{"compound": "TaSn2(11-20)", "space_group": "P6_222, no. 180", "system": "3.6 Å slab", "method": "r2SCAN", "work function Φ [eV]": 4.3}
{"compound": "YCuPb(10-10)", "space_group": "P6_3mc, no. 186", "system": "11.8 Å slab", "method": "PBEsol", "work function Φ [eV]": 4.5}
{"compound": "Y6Bi3TeSe2(010)", "space_group": "C2/m, no. 12", "system": "6.4 Å slab", "method": "HSE06", "work function Φ [eV]": 3.2}
{"compound": "YZnGa3", "system": "(100) film, t ≈ 8 Å, outermost Ga atoms replaced with Sn", "method": "HSE06", "work function Φ [eV]": 3.9}